Simulation summary

We ran r²SCAN+rVV10 on the (101̄7) face of Ca₄MgSe₅ in R3̄m, #166 (half a plane of Se termination above Ca, Se, Ca, Se and Mg) and found that its tensile surface stress averaged over directions is 0.7 N/m.